## 3C-SiC (space group F-43m), Er on Si's site, charge -1, no free-carrier scattering, 1e20 defects/cm³
PBEsol (partly with r2SCAN force constants) + T-matrix and Boltzmann transport results
remark: the same calculation in r2SCAN missed its lab check on dopants that give free carriers; the defect's scattering is probably a little low; from a small supercell, whose images affect the defect strongly
reduction of the lattice thermal conductivity at 300 K: 68 %
added thermal resistivity at 300 K: 4.3 m K/kW